bare MgO(100), Ti atom (in Cl3Ti; bonded to 3 Cl, and to 2 O of the surface) of the adsorbed product of the step TiCl4 → TiCl3* + Cl*, coverage 0.71 per nm²; r2SCAN ΔSCF on r2SCAN+rVV10 geometries (remark: its lab check passed, but had no case like this; its calibration, in a metal, may not carry over; the product may have lower forms; less sure, as electrons probably drifted into a level that the hole pulls down; less sure for a transition metal in a compound); BE(Ti 2p3/2) relative to E_vac of the surface prior to adsorption (single-line experimental calibration) 461.69 eV
bare, unpassivated (100) TiN, surface Ti atom (bonded to 5 N and H; 0.1 Å below the adsorbate-free surface's top heavy atom) beside the adsorbed product of the step Si2H6 → SiH3* + SiH3*, coverage = 0.86/nm2; r2SCAN ΔSCF on r2SCAN+rVV10 geometries (remark: its lab check passed, but had no case like this; its calibration, in a metal, may not carry over; the product may have lower forms); EB(Ti 2p3/2) (EF = 0, calibrated to one experimental line) 454.68 eV
amorphous HfO2 surface at a coverage of 6.7 OH per nm², Ti atom (bonded to 4 F, and to 2 O of the surface) of intact adsorbed TiF4, coverage = 0.84/nm2; r2SCAN ΔSCF on r2SCAN+rVV10 geometries (remark: its lab check passed, but had no case like this; one small patch, and a learned potential made the glass; partly dissociated, with a bond stretched by over 18%; its calibration, in a metal, may not carry over; a bond of the surface opens; less sure, as electrons probably drifted into a level that the hole pulls down; less sure for a transition metal in a compound); BE(Ti 2p3/2) relative to E_vac of the surface prior to adsorption (single-line experimental calibration) 463.81 eV
bare Ir(111), Ti atom (in C6H18N3Ti; bonded to 3 N, and to 3 Ir of the surface) of the adsorbed product of the step Ti(NMe2)4 → Ti(NMe2)3* + NMe2*, coverage 0.98 per nm²; PBEsol ΔSCF on r2SCAN+rVV10 geometries (remark: its lab check passed, but had no case like this; its calibration, in a metal, may not carry over; the product may have lower forms; less sure for a transition metal in a compound); EB(Ti 2p3/2) (EF = 0, calibrated to one experimental line) 454.70 eV